Computed values

Ag6VF12 (silver vanadium fluoride) (R-3, rhombohedral); r2SCAN meta-GGA (remark: the magnetic order is undecided); site magnetic moment (max.): 0.43 μ_B; volume magnetization μ0M: 0.04 T; magnitude of the spin polarization at the Fermi level: 98 %
PrInTe2 (praseodymium indium telluride) (R-3m, rhombohedral); r2SCAN+rVV10; bulk elastic modulus: 31 GPa